Relaxed structures from a DFT study of Nb on Ga's site in GaN (P63mc)

They can include metastable forms and reference structures, such as a clean host or a free molecule. Learned potentials proposed many of the starting structures, and made any amorphous part.

A periodic cell (Ga149N150Nb, charge +1, net moment 1 μB), relaxed in HSEsol:
300
Lattice="15.8109 0 0 -7.9054 13.6926 0 0 0 15.4283" pbc="T T T"
Ga 3.162 1.825 0.013
N -0.016 1.832 1.935
N 6.339 1.831 1.936
N 9.49 1.829 1.936
N 12.644 1.83 1.936
N -1.585 4.567 1.939
N 1.568 4.573 1.929
N 4.756 4.573 1.929
N 7.908 4.567 1.939
N 11.067 4.567 1.938
N -3.164 7.305 1.937
N -0.004 7.305 1.935
N 3.162 7.303 1.936
N 6.327 7.305 1.935
N 9.487 7.305 1.937
N -4.744 10.043 1.94
N -1.581 10.039 1.936
N 1.581 10.041 1.937
N 4.742 10.041 1.937
N 7.904 10.039 1.936
N -6.329 12.769 1.937
N -3.158 12.769 1.937
N 0.002 12.781 1.938
N 3.162 12.781 1.937
N 6.321 12.781 1.938
N 3.162 1.822 2.002
Ga 1.539 0.893 2.523
Ga 4.784 0.893 2.523
Ga 3.161 3.698 2.525
Ga 7.921 0.911 2.567
Ga 11.067 0.913 2.567
Ga 14.213 0.912 2.567
Ga -0.009 3.658 2.568
Ga 6.332 3.658 2.568
Ga 9.489 3.654 2.569
Ga 12.645 3.654 2.569
Ga -1.584 6.394 2.568
Ga 1.576 6.401 2.564
Ga 4.747 6.401 2.564
Ga 7.907 6.394 2.568
Ga 11.067 6.392 2.569
Ga -3.162 9.128 2.568
Ga 0.001 9.128 2.567
Ga 3.162 9.13 2.568
Ga 6.322 9.128 2.567
Ga 9.485 9.128 2.568
Ga -4.744 11.863 2.566
Ga -1.57 11.857 2.565
Ga 1.584 11.865 2.569
Ga 4.739 11.865 2.569
Ga 7.893 11.857 2.565
N 1.479 0.888 4.501
N 4.845 0.887 4.503
N 7.934 0.909 4.508
N 11.067 0.91 4.507
N 14.201 0.909 4.508
N -0.004 3.656 4.512
N 3.161 3.707 4.475
N 6.326 3.656 4.512
N 9.488 3.653 4.51
N 12.646 3.653 4.51
N -1.583 6.395 4.508
N 1.577 6.401 4.505
N 4.746 6.401 4.505
N 7.906 6.395 4.508
N 11.067 6.394 4.508
N -3.162 9.133 4.509
N 0.003 9.128 4.507
N 3.162 9.128 4.508
N 6.32 9.128 4.507
N 9.486 9.133 4.509
N -4.744 11.88 4.511
N -1.564 11.854 4.506
N 1.584 11.864 4.508
N 4.739 11.864 4.508
N 7.888 11.854 4.506
Nb 3.163 1.767 5.025
Ga 9.504 1.83 5.146
Ga 12.63 1.83 5.146
Ga -1.592 4.575 5.144
Ga 7.916 4.575 5.144
Ga 11.067 4.57 5.143
Ga -3.165 7.306 5.142
Ga -0.005 7.309 5.143
Ga 3.162 7.308 5.142
Ga 6.328 7.309 5.143
Ga 9.488 7.306 5.142
Ga -4.744 10.035 5.143
Ga -1.574 10.029 5.144
Ga 1.583 10.04 5.142
Ga 4.74 10.04 5.142
Ga 7.897 10.029 5.144
Ga 0.013 12.776 5.145
Ga 3.162 12.778 5.143
Ga 6.31 12.776 5.145
Ga -0.079 1.845 5.163
Ga 6.403 1.845 5.163
Ga 1.557 4.598 5.151
Ga 4.766 4.598 5.151
Ga -6.354 12.725 5.153
Ga -3.133 12.724 5.153
N -0.007 1.826 7.091
N 3.162 1.812 7.066
N 6.331 1.826 7.091
N 9.488 1.827 7.084
N 12.646 1.827 7.083
N -1.582 4.565 7.082
N 1.581 4.56 7.082
N 4.742 4.56 7.081
N 7.905 4.565 7.082
N 11.067 4.566 7.081
N -3.163 7.304 7.08
N 0 7.3 7.081
N 3.162 7.3 7.08
N 6.323 7.3 7.081
N 9.486 7.304 7.08
N -4.744 10.042 7.08
N -1.58 10.038 7.082
N 1.581 10.04 7.08
N 4.742 10.04 7.08
N 7.903 10.039 7.082
N -6.329 12.772 7.081
N -3.158 12.772 7.081
N 0.001 12.78 7.083
N 3.162 12.78 7.081
N 6.323 12.78 7.083
Ga 1.561 0.894 7.73
Ga 4.763 0.894 7.73
Ga 7.917 0.909 7.725
Ga 11.067 0.912 7.718
Ga 14.218 0.909 7.725
Ga -0.006 3.655 7.724
Ga 3.162 3.659 7.72
Ga 6.329 3.655 7.724
Ga 9.488 3.653 7.717
Ga 12.646 3.653 7.717
Ga -1.583 6.392 7.715
Ga 1.581 6.393 7.719
Ga 4.743 6.393 7.718
Ga 7.906 6.392 7.715
Ga 11.067 6.391 7.715
Ga -3.162 9.127 7.716
Ga 0.002 9.126 7.716
Ga 3.162 9.128 7.714
Ga 6.321 9.126 7.716
Ga 9.485 9.127 7.716
Ga -4.744 11.86 7.722
Ga -1.571 11.858 7.722
Ga 1.584 11.864 7.716
Ga 4.74 11.864 7.716
Ga 7.895 11.859 7.722
N 1.581 0.913 9.656
N 4.743 0.913 9.656
N 7.906 0.912 9.659
N 11.067 0.912 9.655
N 14.229 0.912 9.659
N 3.162 3.648 9.654
N 0 3.651 9.658
N 6.323 3.651 9.658
N 9.486 3.652 9.654
N 12.648 3.652 9.654
N -1.582 6.39 9.653
N 1.581 6.388 9.654
N 4.742 6.387 9.654
N 7.905 6.39 9.653
N 11.067 6.391 9.652
N -3.163 9.13 9.653
N 0 9.128 9.653
N 3.162 9.127 9.652
N 6.323 9.128 9.653
N 9.486 9.13 9.653
N -4.744 11.869 9.656
N -1.581 11.867 9.657
N 1.581 11.866 9.653
N 4.742 11.866 9.653
N 7.905 11.867 9.656
Ga -0.004 1.827 10.292
Ga 3.162 1.826 10.293
Ga 6.327 1.827 10.292
Ga 9.488 1.827 10.288
Ga 12.646 1.827 10.288
Ga -1.584 4.566 10.287
Ga 1.58 4.565 10.291
Ga 4.743 4.565 10.291
Ga 7.908 4.566 10.287
Ga 11.067 4.566 10.286
Ga -3.163 7.303 10.285
Ga -0.001 7.303 10.286
Ga 3.162 7.303 10.286
Ga 6.325 7.303 10.286
Ga 9.487 7.303 10.285
Ga -4.744 10.039 10.287
Ga -1.581 10.039 10.287
Ga 1.581 10.04 10.285
Ga 4.742 10.04 10.285
Ga 7.904 10.039 10.287
Ga -6.326 12.777 10.293
Ga -3.161 12.777 10.293
Ga 0.002 12.778 10.289
Ga 3.162 12.779 10.287
Ga 6.321 12.778 10.289
N 0.001 1.824 12.23
N 3.162 1.825 12.232
N 6.322 1.824 12.23
N 9.486 1.827 12.226
N 12.648 1.827 12.226
N -1.582 4.565 12.224
N 1.582 4.563 12.23
N 4.741 4.563 12.23
N 7.906 4.565 12.224
N 11.067 4.565 12.224
N -3.163 7.304 12.224
N -0.001 7.302 12.223
N 3.162 7.303 12.223
N 6.324 7.302 12.223
N 9.486 7.304 12.224
N -4.744 10.042 12.225
N -1.582 10.041 12.225
N 1.581 10.041 12.224
N 4.743 10.041 12.223
N 7.905 10.041 12.225
N -6.325 12.782 12.231
N -3.162 12.782 12.231
N 0 12.779 12.226
N 3.162 12.78 12.224
N 6.323 12.779 12.226
Ga 1.581 0.914 12.865
Ga 4.743 0.913 12.865
Ga 7.908 0.912 12.856
Ga 11.067 0.912 12.856
Ga 14.226 0.912 12.855
Ga -0.004 3.653 12.854
Ga 3.162 3.65 12.864
Ga 6.327 3.653 12.855
Ga 9.487 3.653 12.856
Ga 12.647 3.653 12.856
Ga -1.583 6.391 12.855
Ga 1.58 6.393 12.854
Ga 4.743 6.393 12.854
Ga 7.906 6.391 12.855
Ga 11.067 6.391 12.855
Ga -3.163 9.128 12.856
Ga 0 9.128 12.855
Ga 3.162 9.129 12.855
Ga 6.323 9.128 12.854
Ga 9.486 9.128 12.856
Ga -4.744 11.865 12.857
Ga -1.579 11.865 12.856
Ga 1.582 11.866 12.856
Ga 4.741 11.866 12.856
Ga 7.902 11.865 12.856
N 1.582 0.915 14.814
N 4.741 0.915 14.814
N 7.908 0.912 14.795
N 11.067 0.912 14.794
N 14.226 0.912 14.795
N 3.162 3.648 14.812
N -0.005 3.653 14.794
N 6.328 3.653 14.794
N 9.487 3.653 14.795
N 12.647 3.653 14.795
N -1.582 6.391 14.795
N 1.58 6.393 14.793
N 4.743 6.393 14.793
N 7.906 6.391 14.795
N 11.067 6.391 14.795
N -3.163 9.129 14.795
N 0 9.129 14.794
N 3.162 9.129 14.794
N 6.323 9.129 14.794
N 9.486 9.129 14.795
N -4.744 11.866 14.797
N -1.579 11.866 14.796
N 1.581 11.867 14.795
N 4.742 11.867 14.795
N 7.902 11.866 14.796
Ga -0.012 1.83 15.419
Ga 6.335 1.83 15.419
Ga 9.49 1.828 15.424
Ga 12.645 1.828 15.424
Ga -1.586 4.568 15.426
Ga 1.572 4.571 15.417
Ga 4.751 4.571 15.417
Ga 7.909 4.568 15.426
Ga 11.067 4.567 15.426
Ga -3.164 7.303 15.425
Ga -0.002 7.305 15.423
Ga 3.162 7.305 15.424
Ga 6.326 7.305 15.423
Ga 9.487 7.303 15.425
Ga -4.744 10.038 15.426
Ga -1.58 10.038 15.424
Ga 1.581 10.041 15.425
Ga 4.742 10.041 15.425
Ga 7.904 10.038 15.424
Ga -6.328 12.771 15.419
Ga -3.16 12.771 15.419
Ga 0.003 12.779 15.425
Ga 3.162 12.78 15.425
Ga 6.32 12.779 15.425

A periodic cell (Ga149N150Nb, net moment 2 μB), relaxed in HSEsol:
300
Lattice="15.8109 0 0 -7.9054 13.6926 0 0 0 15.4283" pbc="T T T"
Ga 3.214 1.821 0.01
Ga 6.338 1.828 0.003
Ga 9.471 1.828 0.003
Ga 12.594 1.821 0.01
Ga -1.605 4.613 0.01
Ga 1.602 4.613 0.01
Ga 4.745 4.566 0.001
Ga 7.904 4.567 0
Ga 11.063 4.566 0.001
Ga -3.172 7.315 0.003
Ga -0.001 7.311 -0.002
Ga 3.17 7.315 0.003
Ga 6.325 7.302 0
Ga 9.483 7.302 0
Ga -4.739 10.028 0.003
Ga -1.582 10.042 -0.001
Ga 1.579 10.042 -0.001
Ga 4.736 10.028 0.003
Ga 7.904 10.037 0.001
Ga -6.294 12.736 0.01
Ga 6.292 12.736 0.01
Ga -0.001 12.779 -0.001
N 3.168 1.826 1.944
N 6.325 1.827 1.942
N 9.483 1.827 1.942
N 12.64 1.826 1.944
N -1.587 4.571 1.945
N 1.584 4.571 1.945
N 4.743 4.565 1.94
N 7.904 4.565 1.939
N 11.065 4.565 1.94
N -3.165 7.305 1.942
N -0.001 7.304 1.939
N 3.163 7.305 1.942
N 6.324 7.303 1.939
N 9.484 7.303 1.939
N -4.744 10.039 1.942
N -1.583 10.041 1.939
N 1.58 10.041 1.939
N 4.741 10.039 1.942
N 7.904 10.041 1.94
N -6.322 12.773 1.944
N -3.163 12.78 1.939
N -0.001 12.78 1.939
N 3.16 12.78 1.939
N 6.319 12.773 1.944
N -0.002 1.826 1.956
Ga 1.575 0.916 2.567
Ga 4.745 0.911 2.577
Ga 7.904 0.912 2.575
Ga 11.063 0.911 2.577
Ga 14.233 0.916 2.567
Ga -0.001 3.646 2.567
Ga 3.161 3.652 2.575
Ga 6.324 3.652 2.572
Ga 9.485 3.652 2.572
Ga 12.647 3.652 2.575
Ga -1.583 6.394 2.577
Ga 1.58 6.394 2.577
Ga 4.743 6.39 2.572
Ga 7.904 6.39 2.572
Ga 11.065 6.39 2.572
Ga -3.163 9.129 2.575
Ga -0.001 9.13 2.571
Ga 3.16 9.129 2.575
Ga 6.323 9.128 2.572
Ga 9.485 9.128 2.572
Ga -4.741 11.865 2.577
Ga -1.582 11.867 2.571
Ga 1.579 11.867 2.571
Ga 4.739 11.865 2.577
Ga 7.904 11.867 2.575
N 1.583 0.911 4.514
N 4.743 0.913 4.515
N 7.904 0.912 4.513
N 11.065 0.912 4.515
N 14.225 0.911 4.514
N -0.001 3.655 4.514
N 3.161 3.651 4.515
N 6.323 3.652 4.511
N 9.485 3.652 4.511
N 12.648 3.651 4.515
N -1.583 6.392 4.515
N 1.58 6.392 4.515
N 4.742 6.39 4.511
N 7.904 6.39 4.511
N 11.066 6.39 4.511
N -3.163 9.129 4.513
N -0.001 9.129 4.51
N 3.16 9.129 4.513
N 6.323 9.128 4.511
N 9.485 9.128 4.511
N -4.743 11.866 4.515
N -1.582 11.867 4.51
N 1.579 11.867 4.51
N 4.741 11.866 4.515
N 7.904 11.867 4.515
Ga -0.001 1.826 5.137
Ga 3.16 1.824 5.145
Ga 6.324 1.827 5.143
Ga 9.484 1.827 5.143
Ga 12.648 1.824 5.145
Ga -1.581 4.564 5.145
Ga 1.578 4.564 5.145
Ga 4.742 4.565 5.142
Ga 7.904 4.565 5.143
Ga 11.066 4.565 5.142
Ga -3.165 7.303 5.143
Ga -0.001 7.305 5.144
Ga 3.162 7.303 5.143
Ga 6.323 7.303 5.143
Ga 9.485 7.303 5.143
Ga -4.745 10.04 5.143
Ga -1.582 10.042 5.143
Ga 1.579 10.042 5.143
Ga 4.742 10.04 5.143
Ga 7.904 10.041 5.142
Ga -6.325 12.782 5.145
Ga -3.162 12.779 5.143
Ga -0.001 12.779 5.143
Ga 3.159 12.779 5.143
Ga 6.322 12.782 5.145
N -0.001 1.826 7.083
N 3.16 1.825 7.086
N 6.324 1.827 7.082
N 9.484 1.827 7.082
N 12.648 1.825 7.086
N -1.581 4.564 7.086
N 1.578 4.564 7.086
N 4.743 4.565 7.08
N 7.904 4.565 7.082
N 11.065 4.565 7.08
N -3.165 7.303 7.082
N -0.001 7.305 7.081
N 3.162 7.303 7.082
N 6.323 7.303 7.082
N 9.485 7.303 7.082
N -4.745 10.04 7.082
N -1.582 10.042 7.082
N 1.579 10.042 7.082
N 4.742 10.04 7.082
N 7.904 10.04 7.08
N -6.325 12.782 7.086
N -3.162 12.779 7.081
N -0.001 12.78 7.082
N 3.159 12.779 7.081
N 6.322 12.782 7.086
Ga 1.576 0.915 7.72
Ga 4.744 0.912 7.711
Ga 7.904 0.913 7.712
Ga 11.065 0.912 7.711
Ga 14.232 0.915 7.72
Ga -0.001 3.648 7.72
Ga 3.163 3.653 7.71
Ga 6.323 3.652 7.713
Ga 9.485 3.652 7.713
Ga 12.645 3.653 7.71
Ga -1.582 6.392 7.711
Ga 1.58 6.392 7.711
Ga 4.743 6.39 7.713
Ga 7.904 6.39 7.714
Ga 11.065 6.39 7.713
Ga -3.163 9.129 7.712
Ga -0.001 9.129 7.714
Ga 3.161 9.129 7.712
Ga 6.323 9.128 7.713
Ga 9.485 9.128 7.713
Ga -4.743 11.866 7.711
Ga -1.582 11.867 7.714
Ga 1.579 11.867 7.714
Ga 4.74 11.866 7.711
Ga 7.904 11.865 7.71
N 4.745 0.911 9.649
N 11.063 0.911 9.649
N 3.165 3.654 9.647
N 12.643 3.654 9.647
N -1.583 6.394 9.649
N 1.58 6.394 9.649
N -4.741 11.865 9.649
N 4.738 11.865 9.649
N 7.904 11.862 9.647
N 1.575 0.916 9.669
N 7.904 0.912 9.651
N 14.233 0.916 9.669
N -0.001 3.646 9.669
N 6.324 3.652 9.652
N 9.485 3.652 9.652
N 4.743 6.39 9.652
N 7.904 6.39 9.653
N 11.065 6.39 9.652
N -3.163 9.129 9.651
N -0.001 9.129 9.653
N 3.16 9.129 9.651
N 6.323 9.128 9.652
N 9.485 9.128 9.652
N -1.582 11.867 9.653
N 1.579 11.867 9.653
Ga -0.001 1.826 10.319
Ga 3.169 1.83 10.275
Ga 6.325 1.826 10.282
Ga 9.483 1.826 10.282
Ga 12.639 1.83 10.275
Ga -1.59 4.57 10.275
Ga 1.587 4.57 10.275
Ga 4.744 4.566 10.285
Ga 7.904 4.565 10.285
Ga 11.064 4.565 10.285
Ga -3.165 7.304 10.282
Ga -0.001 7.304 10.284
Ga 3.162 7.304 10.282
Ga 6.323 7.303 10.285
Ga 9.485 7.303 10.285
Ga -4.744 10.039 10.282
Ga -1.582 10.041 10.284
Ga 1.58 10.041 10.284
Ga 4.741 10.039 10.282
Ga 7.904 10.039 10.285
Ga -6.325 12.77 10.275
Ga -3.162 12.779 10.284
Ga -0.001 12.78 10.284
Ga 3.16 12.779 10.284
Ga 6.322 12.771 10.275
N 3.18 1.833 12.209
N 6.328 1.828 12.22
N 9.48 1.828 12.22
N 12.628 1.833 12.209
N -1.599 4.578 12.209
N 1.596 4.578 12.209
N 4.744 4.566 12.225
N 7.904 4.565 12.224
N 11.064 4.566 12.225
N -3.168 7.306 12.22
N -0.001 7.304 12.223
N 3.165 7.306 12.22
N 6.324 7.302 12.224
N 9.484 7.302 12.224
N -4.744 10.036 12.22
N -1.583 10.041 12.223
N 1.58 10.041 12.223
N 4.741 10.036 12.22
N 7.904 10.039 12.225
N -6.322 12.759 12.209
N -3.163 12.779 12.223
N -0.001 12.78 12.223
N 3.16 12.779 12.223
N 6.32 12.759 12.209
N -0.001 1.826 12.307
Ga 1.63 0.884 12.831
Ga 14.178 0.884 12.831
Ga -0.001 3.71 12.832
Ga 4.753 0.913 12.855
Ga 7.904 0.913 12.855
Ga 11.055 0.913 12.855
Ga 3.163 3.653 12.857
Ga 6.325 3.652 12.856
Ga 9.484 3.652 12.856
Ga 12.645 3.653 12.857
Ga -1.588 6.4 12.855
Ga 1.586 6.4 12.855
Ga 4.743 6.391 12.856
Ga 7.904 6.39 12.856
Ga 11.065 6.391 12.856
Ga -3.164 9.129 12.855
Ga -0.001 9.13 12.856
Ga 3.161 9.129 12.855
Ga 6.323 9.127 12.856
Ga 9.485 9.127 12.856
Ga -4.739 11.857 12.855
Ga -1.581 11.866 12.856
Ga 1.578 11.866 12.856
Ga 4.736 11.857 12.855
Ga 7.904 11.865 12.856
N 1.725 0.829 14.755
N 14.083 0.829 14.755
N 4.777 0.909 14.792
N 7.904 0.911 14.794
N 11.031 0.909 14.792
N 3.159 3.651 14.799
N 6.325 3.653 14.796
N 9.483 3.653 14.796
N 12.649 3.651 14.799
N -0.001 3.819 14.755
N -1.596 6.423 14.792
N 1.594 6.423 14.792
N 4.744 6.391 14.796
N 7.904 6.39 14.795
N 11.064 6.391 14.796
N -3.161 9.13 14.794
N -0.001 9.134 14.795
N 3.159 9.13 14.794
N 6.323 9.126 14.796
N 9.485 9.126 14.796
N -4.723 11.839 14.792
N 4.72 11.839 14.792
N -1.578 11.865 14.795
N 1.575 11.865 14.795
N 7.904 11.869 14.799
Nb -0.001 1.826 15.23
Ga -3.157 12.776 15.427
Ga 3.154 12.776 15.427
